Simulation summary

Crystal  Symmetry  System  Method  Remark  Result
ditantalum carbide (Ta₂C)  P-31m  (11-20) slab, 10.7 Å film  DFT-r2SCAN  -  density of states within about 0.2 eV of the Fermi level 0.661 states/eV per atom
(110) Ti₃Ru₂Au surface  P4/mmm  8.6 Å film  vdW-DF2  -  density of states within about 0.2 eV of the Fermi level 0.985 states/eV per atom
(100) YTiNbIr₂ surface  I-4m2  6.5 Å film  rev-vdW-DF2  -  density of states within about 0.2 eV of the Fermi level 1.090 states/eV per atom
Ba5Zn4Ga  P4/mmm  (110) surface, 8.5 Å film  HSE12s  doubtful  density of states within about 0.2 eV of the Fermi level 0.784 states/eV per atom
L12 uranium trialuminide  -  -  MS-PBEl  not the ground state  density of states within about 0.2 eV of the Fermi level 1.301 states/eV per atom; spin polarisation near the Fermi level 57.35 %; largest spin moment on one atom 1.939 μB
Pd₂Au₄In₃  -  (001)-oriented film, about 8 Å thick (on the ordered crystal's own axes), with Ag for the outermost In  WC  -  density of states within about 0.2 eV of the Fermi level 0.361 states/eV per atom
(11-20) Sc₂SeS surface  R3m  9.1 Å film  DFT-PBEsol  -  density of states within about 0.2 eV of the Fermi level 0.639 states/eV per atom
HfPdSi  P-62m  -  rev-vdW-DF2  -  density of states within about 0.2 eV of the Fermi level 0.380 states/eV per atom
(001) ZrPdSn surface  Pnma  11.8 Å film  DFT-HSE06  -  density of states within about 0.2 eV of the Fermi level 0.568 states/eV per atom
VSnSSe₃  Pm  nanosheet, 2 layers  rVV10  -  density of states within about 0.2 eV of the Fermi level 0.500 states/eV per atom
ScV₄Ru₅  P4/mmm  -  DFT-HSE06  -  density of states within about 0.2 eV of the Fermi level 0.803 states/eV per atom
(010) HfTa₂MoC₄ surface  C2/m  7.9 Å film  rMS-RPBEl  -  density of states within about 0.2 eV of the Fermi level 0.463 states/eV per atom
CaRhIrSn2  P4/nmm  -  r2SCAN+rVV10  -  density of states within about 0.2 eV of the Fermi level 0.486 states/eV per atom
(110) TiVWMn surface  F-43m  4.2 Å film  DFT-r2SCAN  -  density of states within about 0.2 eV of the Fermi level 1.238 states/eV per atom
MnSn  P6/mmm  (10-10) surface, 12.3 Å film  DFT-PBEsol  -  density of states within about 0.2 eV of the Fermi level 0.698 states/eV per atom; spin polarisation near the Fermi level -9.25 %; largest spin moment on one atom 2.552 μB
(001) AuSn₃Sb surface  P2₁/c  12.0 Å film  DFT-HSE06  -  density of states within about 0.2 eV of the Fermi level 0.364 states/eV per atom
Zr₂TaFe  -  (110)-oriented film, about 9 Å thick, with Mn for the outermost Fe  BLYP  -  density of states within about 0.2 eV of the Fermi level 0.983 states/eV per atom
La₂C₂O  C2/c  -  DFT (LDA)  -  density of states within about 0.2 eV of the Fermi level 0.352 states/eV per atom
(11-20) FeCo₆Pd surface  P3m1  5.0 Å film  DFT-r2SCAN  -  density of states within about 0.2 eV of the Fermi level 0.785 states/eV per atom; spin polarisation near the Fermi level -69.25 %; largest spin moment on one atom 3.168 μB
(100) Sc₄TiSb₅ surface  I4/mmm  8.1 Å film  WC  -  density of states within about 0.2 eV of the Fermi level 0.559 states/eV per atom
LaNbPO  P4/nmm  -  DFT-PBEsol  -  density of states within about 0.2 eV of the Fermi level 0.466 states/eV per atom
Hf₂PtSi₂  P4/mbm  -  DFT-PBEsol  -  density of states within about 0.2 eV of the Fermi level 0.415 states/eV per atom; shear modulus (Hill average) 97.00 GPa; Young's modulus (Hill average) 247.9 GPa; elastic constant C11 307.8 GPa; elastic constant C12 130.1 GPa; elastic constant C13 139.7 GPa
HfTi2CrC4  C2/m  (010) surface, 4.6 Å film  DFT-PBEsol  -  density of states within about 0.2 eV of the Fermi level 0.436 states/eV per atom; largest spin moment on one atom 0.000 μB
Fe3GaAl2  P4/mmm  (110) surface, 8.1 Å film  DFT-PBEsol  -  density of states within about 0.2 eV of the Fermi level 0.923 states/eV per atom; spin polarisation near the Fermi level -55.02 %; largest spin moment on one atom 2.069 μB